DFT results

Within scalar-relativistic r2SCAN, a single gas-phase pair of neutral C and Cs atoms (lowest-energy state found, separate α and β spatial orbitals) is found to have a N↑ − N↓ at 0.45 Å separation of 1, a N↑ − N↓ at 0.5 Å separation of 1, a N↑ − N↓ at 0.6 Å separation of 1, a N↑ − N↓ at 0.7 Å separation of 1, a N↑ − N↓ at 0.8 Å separation of 1 and a N↑ − N↓ at 0.9 Å separation of 1.

Within PBEsol on HSE06 geometries, N on Si's site next to interstitial O in diamond cubic Si (space group Fd-3m) (charge 0, spin 1/2, about C1 symmetry, nucleus: Si with 4 Si at 2.35 to 2.36 Å, 5.84 Å from the atom with the most spin) is found to have a spin density integrated over the atom's Voronoi cell of 0.019 electrons.

orthorhombic iridium palladium boride IrPdB (space group Fdd2, orthorhombic) (crystal structure from r2SCAN, cell edges c, a, b in order of increasing length) was studied in HSE06 + Boltzmann transport with a constant mean free path (remark: not checked against measurements), where its Δρ_⊥/ρ_0 (orbital, averaged over three axes, Bλ = 100 T·nm) equals 1.6 %, its Δρ_⊥/ρ_0 (orbital, averaged over three axes, Bλ = 1000 T·nm) equals 56 %, its longitudinal orbital MR (three-axis average, field × mean free path = 100 T nm) equals 0.83 % and its longitudinal orbital MR (three-axis average, field × mean free path = 1000 T nm) equals 20 %.

the gas-phase dissociation Al(CH2tBu)Cl2 → AlCl2 + CH2tBu was studied in r2SCAN-D4//ωB97X-D3(BJ) (remark: not checked against measurements), where its bond dissociation energy (BDE) at 0 K equals 3.14 eV.

Within r²SCAN, orthorhombic Lu3Ir intermetallic (space group Pnma, orthorhombic) (crystal structure from r2SCAN, cell edges c, a, b in order of increasing length) is found to have a specific Sharvin conductance, (111) plane of 0.275 ×10¹⁵ S/m².

Within PBEsol ΔSCF on r2SCAN+rVV10 geometries, an N atom (bonded to 2 H, and to Si and Co of the surface) of intact adsorbed NH2 on (111)-oriented CoSi2 with a bare surface ending in the atomic planes Si, Co, Si (surface concentration Γ = 0.91 nm⁻²) (remark: not checked against measurements) is found to have an E_B(N 1s) + Φ(adsorbate-free surface) − E_B(N 1s of N bonded to 3 H in gas-phase NH3) of -1.49 eV.

the gas-phase DEA reaction LaF2 + e⁻ → LaF + F⁻ was studied in ωB97M-V//ωB97X-D3(BJ) (remark: not checked against measurements; spin-contaminated), where its thermodynamic threshold (T = 0 K) equals 3.25 eV.

CH3CHCH2 adsorbed on the Al/Sc-terminated Al3Sc(111) surface was studied in r2SCAN+rVV10//rev-vdW-DF2 (remark: the same calculation in rev-vdW-DF2 missed its lab check), where its energy of adsorption (negative = exothermic) equals -1.00 eV and its formation energy with CH4(g) and H2(g) as reference states equals 2.17 eV.

Within rev-vdW-DF2 on r2SCAN+rVV10 geometries, the reaction Si-O + CH3OH → Si-OCH3 + H-O of one molecule with one Si-O bond in organosilicate glass (SiCOH) with two methyl groups to three Si (modelled as Si27C18O45H54) (lowest found in a search over such bonds) (remark: barely checked against measurements; the glass is a bond-switching model; probably about 0.2 eV too low, to judge by coupled cluster on molecules) is found to have a ΔE‡ (relative to the separated gas molecule and glass) of 0.70 eV.

Within RPBE//rev-vdW-DF2, the reaction MoF6(g) + 3 CH3OH(g) → Mo(s) + 3 HCHO(g) + 6 HF(g) (remark: this method missed its lab check, putting depositions too far uphill) is found to have a reaction energy from total electronic energies of 4.38 eV, a reaction Gibbs energy at 200 °C with all gaseous species at partial pressures of 1 bar of 0.61 eV, a reaction Gibbs energy at 300 °C with all gaseous species at partial pressures of 1 bar of -0.09 eV and a reaction Gibbs energy at 400 °C with all gaseous species at partial pressures of 1 bar of -0.78 eV.

the ligand-exchange equilibrium [ReO2F3(H2O)] + HF ⇌ [ReO2F3(HF)] + H2O in water was studied in ωB97M-V/C-PCM//B3LYP-D4 with no outer waters (remark: not checked against measurements, and ωB97M-V/SMD's mean absolute error on binding constants is 8.1 log units), where its logarithm of the equilibrium constant (log_10 K) at 25 °C equals -8.7.

Within r2SCAN on HSE06 geometries, the (H_i–Mg_Hf) defect complex in monoclinic HfO2 (space group P2_1/c, monoclinic) (charge 0, spin 1/2, about C1 symmetry, nucleus: Hf with 7 O at 2.06 to 2.17 Å, 2.06 Å from the atom with the most spin) (remark: this charge is never the stable one; the isotropic part lacks core polarization) is found to have a ¹⁷⁷Hf isotropic hyperfine parameter a_iso of -22.3 MHz and a ¹⁷⁷Hf dipolar HFC A_dip (A∥ = A_iso + 2A_dip) of 0.70 MHz.